Simulation summary

## hexagonal Na2AlBC2 (P-6m2, No. 187), under 2 GPa pressure
GGA-PBEsol results
relative volume change: -2.469 %

## tetragonal Fe7Co4Ni3 (P4/mmm, No. 123), under 16 GPa pressure
GGA-PBEsol results
relative volume change: -6.312 %

## rhombohedral ordered Si3.5Ge0.5C3 (R3m, No. 160), under 6 GPa pressure
rev-vdW-DF2 results
relative volume change: -6.337 %

## tetragonal Sn2Ge2Se3Te (P4/mmm, No. 123), under 0.5 GPa pressure
r²SCAN results
relative volume change: -0.920 %

## rhombohedral ScB5N6 (R32, No. 155), under 0.5 GPa pressure
PBE+D3(BJ) results
relative volume change: -1.600 %

## hexagonal CsYO2 (P63/mmc, No. 194), under 6 GPa pressure
GGA-PBEsol results
relative volume change: -5.802 %

## CdSnPSb (R3m), at 4 GPa
GGA-PBEsol results
relative volume change: -6.712 %

## tetragonal Pb3Ti2SiO9 (P4/mmm, No. 123), under 5 GPa pressure
GGA-PBEsol results
relative volume change: -2.409 %

## tetragonal SiGe5 (I-4m2, No. 119), under 4.5 GPa pressure
GGA-PBEsol results
relative volume change: -5.255 %

## rhombohedral Bi5Sb3 (R3m, No. 160), under 4.5 GPa pressure
r²SCAN results
relative volume change: -10.21 %

## tetragonal Rb6BiAs (P4/mmm, No. 123), under 1.5 GPa pressure
GGA-PBE results
relative volume change: -10.71 %

## tetragonal RhCuAl4 (P4/mmm, No. 123), under 12 GPa pressure
GGA-PBEsol results
relative volume change: -8.561 %

## hexagonal Ni7AuIn4 (P-6m2, No. 187), under 16 GPa pressure
GGA-PBEsol results
relative volume change: -8.174 %

## trigonal Pb8C7Ge (P3m1, No. 156), under 6 GPa pressure
rev-vdW-DF2 results
relative volume change: -6.679 %

## rhombohedral SrAl2ZrO6 (R32, No. 155), under 12 GPa pressure
GGA-PBEsol results
relative volume change: -5.510 %

## ScNbO4 (P-4m2), at 20 GPa
GGA-PBE results
relative volume change: -9.230 %

## tetragonal Cs2PbHgBr6 (P4/mmm, No. 123), under 6 GPa pressure
GGA-PBE results
relative volume change: -17.36 %

## YLaCo2Si2 (P4mm), at 4 GPa
GGA-PBEsol results
relative volume change: -4.466 %

## tetragonal LaLuAl2O6 (P4/mmm, No. 123), under 6 GPa pressure
GGA-PBE results
relative volume change: -2.796 %

## trigonal SnSbCl (P3m1, No. 156), under 4 GPa pressure
PBE+D3(BJ) results
relative volume change: -9.682 %

## SrZrFe4 (F-43m), at 4 GPa
GGA-PBE results
remark: doubtful
relative volume change: -3.946 %

## TaNb5N6 (P-6m2), at 10 GPa
GGA-PBE results
relative volume change: -2.891 %

## trigonal WNb3S7Se (P3m1, No. 156), under 6 GPa pressure
PBE+D3(BJ) results
relative volume change: -8.341 %

## hexagonal RuWCN (P-6m2, No. 187), under 3 GPa pressure
GGA-PBEsol results
relative volume change: -0.842 %